According to r2SCAN+rVV10, the reaction Ge-Se + CH3OH → Ge-OCH3 + H-Se of one molecule with one Ge-Se bond in amorphous GeSe (at one 2.41 Å bond picked for a low transition state and for a low product, with the attacked Ge bonded to 1 Se and 3 Ge, and the leaving Se to 2 Ge at an angle of 113° to the bond, at the transition state) (remark: a learned potential made the glass; the attacked bond doesn't fully break) has an imaginary frequency ν‡ with the rest of the glass network frozen of 623 1/cm, a distance of the departing selenium atom from the attacked germanium atom of 2.60 Å, a d(Ge–O) between the attacked atom and the O from the molecule of 1.92 Å, a distance between the attacking molecule's oxygen and the transferring hydrogen of 1.58 Å and a distance of the transferred hydrogen atom from the leaving selenium atom of 1.56 Å. According to r2SCAN, an In atom (bonded to 5 O; to 6 O without the defect; 2.84 Å from the defect) at an O vacancy holding one H (charge -1; as H on metal; the missing O was bonded to 2 In and 2 Zn; nearest metals Zn at 1.7 Å, Zn at 1.9 Å, In at 2.4 Å, Zn at 2.5 Å and Ga at 3.2 Å) in amorphous In-Ga-Zn-O (In:Ga:Zn = 3:1:1) (remark: such values missed their lab check, which had only other elements; a learned potential made the glass; it may ionize in a larger cell; metals trap two of the electrons, and in HSE06 such forms are almost never as stable as charge +1; includes a lasting rearrangement of the glass) has a ¹¹⁵In quadrupolar coupling constant C_Q of -97 MHz and an asymmetry ηQ of the quadrupole coupling tensor of 0.62. According to LAK on r2SCAN geometries, an O atom (bonded to 2 Ga and 1 Zn; 3.01 Å from the defect) at interstitial H (charge -1; as a hydroxyl; nearest metals Ga at 2.4 Å, Zn at 2.5 Å, Ga at 2.8 Å, In at 2.8 Å and Zn at 3.0 Å) in amorphous In-Ga-Zn-O (In:Ga:Zn = 1:4:1) (remark: such values missed their lab check; a learned potential made the glass; metals trap two of the electrons, and in HSE06 such forms are almost never as stable as charge +1) has a ¹⁷O quadrupolar coupling constant C_Q of 4.41 MHz. At the r2SCAN level, Mo_Ir at the Σ3 (112)[1-10] STGB in CsCl-type IrAl (solute at the most compressed Ir site of the GB, 1 atom per 0.88 nm²) (remark: not checked against measurements) shows an impurity segregation energy with respect to a substitutional lattice site in bulk IrAl (negative if bound) of 0.41 eV. At the HSE06 level, a Si vacancy near the interface of SiO2 on Si(111) (7.8 Å into the Si from interface 2, at a site bonded to 4 Si, Fermi level at the VBM of Si, against Si) (remark: one site in one model; not checked against measurements) shows an E^f (q = +2) of 4.23 eV, an E^f (q = +1) of 4.13 eV and an E^f (q = -2) of 5.90 eV. According to r2SCAN ΔSCF, an O atom (neighbours In at 2.11 Å (which has 5 O), In at 2.11 Å (5 O), In at 2.12 Å (5 O); 2.59 Å from the defect) at an O vacancy (charge +2; the missing O was bonded to 4 In; nearest metals In at 2.3 Å, In at 2.5 Å, In at 2.6 Å, Zn at 3.2 Å and In at 3.4 Å) in amorphous In-Ga-Zn-O (In:Ga:Zn = 4:2:3) (remark: not checked against measurements; a learned potential made the glass; without the cell's charged background, about 0.2 eV higher per unit of positive charge) has a ΔEB(O 1s) with respect to the pristine-film O average of -0.22 eV. At the DD-PBE0 on HSE06 geometries level, Pb_Ga in wurtzite gallium nitride (No. 186) (charge 0, spin 1/2, about C3v symmetry, nucleus: Ga with 4 N at 1.93 to 1.95 Å, 6.78 Å from the atom with the most spin, mean of 6 alike) shows a CQ(⁶⁹Ga) of 3.81 MHz and a Voronoi spin population of the atom of 0.001 electrons. At the r2SCAN level, the Va_Ta–Cr_Ta center in cubic tantalum (Ta) (No. 229) (most stable configuration on the diffusion path) (remark: the same calculation in PBEsol missed its lab check) shows a lowest eigenvalue of the elastic dipole tensor (positive for lattice expansion) of -19.0 eV, an intermediate eigenvalue of the elastic dipole tensor (positive for lattice expansion) of -18.3 eV and a P1 (elastic dipole principal values ordered P1 ≥ P2 ≥ P3, positive for dilatation of the crystal) of -18.3 eV.